Calculated properties

the intermediate in the aqueous cleavage of the Mo-O bond of MoO2(OH)-OMoO2OH (a cluster model of MoO3) by HBr, 3 further explicit waters, etchant at 1 mol/L, its parts already together, a path on which the metal first binds the new group; at this point: with the bond whole and a new group other than water on the metal
functional: ωB97M-V/SMD//B3LYP-D4
Mo-O Wiberg bond order (bond to the leaving group): 0.64